When the point defect Ta_i in tetragonal TaAl3 (No. 139) (TiAl3 prototype, Pearson symbol tI8) is calculated with DFT (PBEsol) (remark: not checked against measurements; its lowest form is Ta on Al's site plus Al interstitial), the E_f,eff (300 °C, stoichiometric composition) is 5.27 eV and the association energy (Ta on Al's site and Al interstitial, positive = bound) is 0.11 eV. We ran RPBE on the W adatom on Si/W-terminated W5Si3-type W5Si3(101) (unreconstructed surface) (remark: not checked against measurements; its lowest form is W on Si's site plus Si adatom; uses lower magnetic states in which it wasn't relaxed; another, rearranged cut of this plane is lower; this ideal face wouldn't be stable in equilibrium) and found that its ΔEf^eff vs. stoichiometric bulk at 300 °C is 0.74 eV. When the point defect Si_i in orthorhombic PdSi (No. 62) is calculated with DFT (PBEsol) (remark: not checked against measurements; its lowest form is Si on Pd's site plus Pd interstitial), the E_f,eff (300 °C, stoichiometric composition) is 2.65 eV and the association energy (Si on Pd's site and Pd interstitial, positive = bound) is 1.03 eV. We ran RPBE on the Al adatom on the Al-terminated (100) surface of CsCl-type NiAl (non-reconstructed surface, lowest-γ termination) (remark: not checked against measurements; this ideal face wouldn't be stable in equilibrium) and found that its ΔEf^eff vs. stoichiometric bulk at 300 °C is 0.30 eV. When the Pd adatom on the Pd-terminated (11-20) surface of Fe2P-type Pd2Si (non-reconstructed surface, lowest-γ termination) is calculated with DFT (PBEsol) (remark: not checked against measurements; this ideal face wouldn't be stable in equilibrium; the crystal distorts easily, so it may depend on the cell), the ΔEf^eff vs. stoichiometric bulk at 300 °C is 0.04 eV. When atomic Si(ads) on the Si/Ti-terminated (001) plane of FeB-type TiSi (non-reconstructed surface, lowest-γ termination) is calculated with r2SCAN meta-GGA (remark: not checked against measurements; this ideal face wouldn't be stable in equilibrium), the ΔEf^eff vs. stoichiometric bulk at 300 °C is -0.01 eV. When the silicon vacancy at the zirconium-terminated (110) face of Zr2Si in the CuAl2 structure (non-reconstructed surface, lowest-γ termination) is calculated with RPBE (remark: not checked against measurements; its lowest form is Zr vacancy plus Zr on Si's site; this ideal face wouldn't be stable in equilibrium), the ΔEf^eff vs. stoichiometric bulk at 300 °C is 1.40 eV. When the Cu vacancy on Al/Cu-terminated C2/m CuAl(100) (ideal cut, lowest-energy termination, cell with β = 125°) is calculated with RPBE (remark: not checked against measurements; this ideal face wouldn't be stable in equilibrium), the ΔEf^eff vs. stoichiometric bulk at 300 °C is 0.01 eV. We ran RPBE on the point defect Lu_i in cubic LuAl2 (No. 227) (remark: not checked against measurements; its lowest form is Lu on Al's site plus Al interstitial) and found that its E_f,eff (300 °C, stoichiometric composition) is 4.48 eV and its association energy (Lu on Al's site and Al interstitial, positive = bound) is 0.72 eV. We ran r2SCAN meta-GGA on the point defect Vac_Ca in orthorhombic CaSi (No. 63) (remark: this method missed its lab check on diffusion in compounds; uses lower magnetic states in which it wasn't relaxed) and found that its E_f,eff (300 °C, stoichiometric composition) is 1.41 eV. When the point defect Ru_i in tetragonal Al3Ru2 (No. 139) is calculated with DFT (PBEsol) (remark: not checked against measurements; uses lower magnetic states in which it wasn't relaxed), the E_f,eff (300 °C, stoichiometric composition) is 6.12 eV. When an adatom of silicon on the Si-terminated (10-11) facet of NbSi2 (C40) (surface atoms displaced to the lowest-energy structure found in the as-cut cell) is calculated with RPBE (remark: not checked against measurements; this form of the face wouldn't be stable in equilibrium), the ΔEf^eff vs. stoichiometric bulk at 300 °C is -0.09 eV. We ran DFT (PBEsol) on an adsorbed Al atom on P6/mmm Zr4Al3(0001) with Al termination (non-reconstructed surface, lowest-γ termination) (remark: not checked against measurements; uses lower magnetic states in which it wasn't relaxed) and found that its ΔEf^eff vs. stoichiometric bulk at 300 °C is 1.39 eV. We ran DFT (PBEsol) on the Si adatom on the Si-terminated (210) surface of CsCl-type RuSi (non-reconstructed surface, lowest-γ termination) (remark: not checked against measurements; this ideal face wouldn't be stable in equilibrium) and found that its ΔEf^eff vs. stoichiometric bulk at 300 °C is -0.36 eV. When the Mo adatom on Mo/Si-terminated A15 Mo3Si(211) (non-reconstructed surface, lowest-γ termination) is calculated with RPBE (remark: not checked against measurements; this ideal face wouldn't be stable in equilibrium), the ΔEf^eff vs. stoichiometric bulk at 300 °C is 0.78 eV. We ran RPBE on the point defect Ni_i in orthorhombic Ni2Si (No. 62) (remark: not checked against measurements) and found that its E_f,eff (300 °C, stoichiometric composition) is 3.00 eV. When the Mo vacancy on Al/Mo-terminated A15 Mo3Al(211) (non-reconstructed surface, lowest-γ termination) is calculated with DFT (PBEsol) (remark: not checked against measurements; this ideal face wouldn't be stable in equilibrium), the ΔEf^eff vs. stoichiometric bulk at 300 °C is 0.31 eV. We ran DFT (PBEsol) on the surface vacancy V_Al on Al-terminated Al3Ti(001) (D0_22 structure) (non-reconstructed surface, lowest-γ termination) (remark: not checked against measurements) and found that its ΔEf^eff vs. stoichiometric bulk at 300 °C is 0.72 eV. We ran RPBE on the Al adatom on Al-terminated D023 Al3Zr(112) (non-reconstructed surface, lowest-γ termination) (remark: not checked against measurements) and found that its ΔEf^eff vs. stoichiometric bulk at 300 °C is 0.49 eV. We ran DFT (PBEsol) on interstitial Ru in RuAl (Pm-3m) (remark: not checked against measurements; uses lower magnetic states in which it wasn't relaxed) and found that its E_f,eff (300 °C, stoichiometric composition) is 5.49 eV. We ran DFT (PBEsol) on surface V_Si on HfSi(100) (FeB prototype, Si termination) (non-reconstructed surface, lowest-γ termination) (remark: not checked against measurements; its lowest form is 2 × Si vacancy plus Si adatom; this ideal face wouldn't be stable in equilibrium) and found that its ΔEf^eff vs. stoichiometric bulk at 300 °C is 0.12 eV. When the Ni adatom on Ni/Si-terminated fluorite NiSi2(110) (unreconstructed surface) is calculated with r2SCAN meta-GGA (remark: not checked against measurements; which defect holds an off-stoichiometry is unsure; this ideal face wouldn't be stable in equilibrium), the ΔEf^eff vs. stoichiometric bulk at 300 °C is 1.56 eV. We ran RPBE on Si_Rh-V_Rh pair in cubic RhSi (No. 198) (remark: the same calculation in r2SCAN missed its lab check on diffusion in compounds) and found that its E_f,eff (300 °C, stoichiometric composition) is 4.43 eV. We ran DFT (PBEsol) on the Si adatom on TiSi2(111) (C54 structure, Si termination) (ideal cut, with a the shortest axis and c the longest) (remark: not checked against measurements; another, rearranged cut of this plane is lower) and found that its ΔEf^eff vs. stoichiometric bulk at 300 °C is 0.38 eV.